Task: estimate the r2SCAN+rVV10 result for FeIn2Te3Se [P1].
Answer: occupation n_3d per Fe atom 6.4, occupied Fe 3d band center relative to the valence band maximum -3.11 eV, occupation n_5s per In atom 1.1, occupied In 5s band center relative to the valence band maximum -6.29 eV, occupation n_5p per In atom 1.7 and occupation n_5s per Te atom 1.7

Task: estimate the r2SCAN result for Ir3Sc2Zr [No. 123] (remark: metallic, and in good metals electrons carry most of the heat).
Answer: B/G ratio 2.35, v_l 4.76 km/s, shear wave velocity 2.48 km/s, average acoustic velocity 2.78 km/s, Debye temperature T_D 322 K and minimum lattice thermal conductivity 0.82 W m-1 K-1

Q: What does r2SCAN give for CaCuSn2 [No. 63]?
A: The occupation n_3d per Cu atom is 9.8, the normalized first moment of the occupied Cu 3d projected density of states about E_F is -3.50 eV, the occupation n_5s per Sn atom is 1.5, the normalized first moment of the occupied Sn 5s projected density of states about E_F is -7.65 eV, the occupation n_5p per Sn atom is 3.3 and the normalized first moment of the occupied Sn 5p projected density of states about E_F is -2.94 eV.

Task: estimate the r2SCAN shifted to the HSE06 gap result for AgCrS4Ti [No. 24].
Answer: refractive index along the a axis at 589 nm 3.22, refractive index n_b at 589 nm 3.12 and index of refraction for c-polarized light (589 nm) 3.36